Simulation summary

hydroxyl-terminated hexagonal La2O3(0001) with a surface OH density of 10.0 nm⁻², Al atom (in C4H10AlO; bonded to O and C, and to 2 O of the surface) of the adsorbed product of the step O-H* + AlMe2(OiPr) → O-AlMe(OiPr)* + CH4, θ = 0.83 nm⁻² | HSE06 ΔSCF on r²SCAN+rVV10 geometries (remark: not checked against measurements; one of several forms of this termination; the surface is metastable, as it has a lower form; the product may have lower forms; a little less sure, as it converged slowly) | Al 2p3/2 binding energy shift vs. gaseous dimethylaluminum isopropoxide (reference Al bonded to O and 2 C): -2.68 eV
HfO2(-111) (monoclinic, clean surface), Al atom (bonded to 3 Cl, and to O of the surface) of intact adsorbed AlCl3, θ = 0.76 nm⁻² | PBEsol ΔSCF on r²SCAN+rVV10 geometries (remark: not checked against measurements) | shift in Al 2p3/2 core ionisation energy relative to aluminum attached to 3 Cl in AlCl3 gas: -2.70 eV
AlN(10-10) (clean surface), surface Al atom (bonded to 3 N, and to Xe of the adsorbate; 0.1 Å below the adsorbate-free surface's top heavy atom) beside reacted XeF2 (split into Xe (on Al) and 2 × F (on Al)), θ = 1.08 nm⁻² | r²SCAN ΔSCF on r²SCAN+rVV10 geometries (remark: its lab check passed, but had no case like this; other products may be lower) | Al 2p3/2 chemical shift referenced to the substrate's own Al 2p3/2 line: 0.67 eV | Al 2p3/2 initial-state shift vs. the substrate line: 0.56 eV | final-state (screening) contribution to the Al 2p3/2 binding energy shift from the substrate line: 0.11 eV
bare α-Al2O3(0001), surface Al atom (bonded to 4 O; 1.9 Å below the adsorbate-free surface's top heavy atom) beside the adsorbed product of the step SiCl3* → SiCl2* + Cl* (earlier: Si2Cl6 dissociates at its bond to SiCl3; SiCl3 = trichlorosilyl), coverage 0.73 per nm² | PBEsol ΔSCF on r²SCAN+rVV10 geometries (remark: its lab check passed, but had no case like this; the product may have lower forms) | Al 2p3/2 chemical shift referenced to the substrate's own Al 2p3/2 line: 1.09 eV